Computed values

We ran DFT-r2SCAN on diffusion of interstitial H in w-AlN (path: the lowest for long-range travel along one line, charge -1) (remark: a rival form or path lies close; not checked against measurements) and found that its migration barrier at a hydrostatic volume change of -1.5% is 1.880 eV, its migration barrier at a hydrostatic volume change of +1.5% is 1.870 eV, its migration barrier at -2% biaxial strain in the (001) plane is 2.304 eV, its migration barrier at +2% biaxial strain in the (001) plane is 1.499 eV, its migration barrier at -1% strain under uniaxial stress along [100] is 1.941 eV and its migration barrier at +1% strain under uniaxial stress along [100] is 1.800 eV. When diffusion of interstitial Ru in monoclinic ZrO2 (path: the lowest for long-range travel within one plane, charge +1) is calculated with DFT-r2SCAN (remark: a rival form or path lies close; the supercell may bias an open shell's anisotropy; a doubtful electronic state; not checked against measurements), the migration barrier at a hydrostatic volume change of -1.5% is 2.904 eV, the migration barrier at a hydrostatic volume change of +1.5% is 2.903 eV, the migration barrier at -2% biaxial strain in the (001) plane is 3.018 eV, the migration barrier at +2% biaxial strain in the (001) plane is 2.787 eV, the migration barrier at -1% strain under uniaxial stress along [100] is 2.821 eV and the migration barrier at +1% strain under uniaxial stress along [100] is 3.019 eV. We ran DFT-r2SCAN on diffusion of interstitial K in wurtzite ZnO (path: the lowest for long-range travel within one plane, charge +1) (remark: a rival form or path lies close; not checked against measurements) and found that its migration barrier at a hydrostatic volume change of -1.5% is 0.514 eV, its migration barrier at a hydrostatic volume change of +1.5% is 0.365 eV, its migration barrier at +2% biaxial strain in the (001) plane is 0.224 eV, its migration barrier at -1% strain under uniaxial stress along [100] in the most favourable orientation is 0.472 eV and its migration barrier at +1% strain under uniaxial stress along [100] in the most favourable orientation is 0.414 eV. When diffusion of interstitial B in 4H-SiC (path: the lowest for long-range travel within one plane, charge +3) is calculated with DFT-r2SCAN (remark: a rival form or path lies close; not checked against measurements), the migration barrier at a hydrostatic volume change of -1.5% is 1.462 eV, the migration barrier at a hydrostatic volume change of +1.5% is 1.298 eV, the migration barrier at -2% biaxial strain in the (001) plane is 1.500 eV, the migration barrier at +2% biaxial strain in the (001) plane is 1.249 eV, the migration barrier at -1% strain under uniaxial stress along [100] in the most favourable orientation is 1.347 eV and the migration barrier at +1% strain under uniaxial stress along [100] in the most favourable orientation is 1.322 eV. When Ti-vacancy-assisted migration of Ti-site Cu in alpha-Ti [P6_3/mmc, No. 194] (path: the lowest for long-range travel within one plane) is calculated with DFT-PBEsol (remark: a rival form or path lies close; this method missed its lab check), the migration barrier at a hydrostatic volume change of -1.5% is 0.875 eV, the migration barrier at a hydrostatic volume change of +1.5% is 0.823 eV, the migration barrier at -2% biaxial strain in the (001) plane is 0.958 eV, the migration barrier at +2% biaxial strain in the (001) plane is 0.714 eV, the migration barrier at -1% strain under uniaxial stress along [100] in the most favourable orientation is 0.831 eV and the migration barrier at +1% strain under uniaxial stress along [100] in the most favourable orientation is 0.836 eV.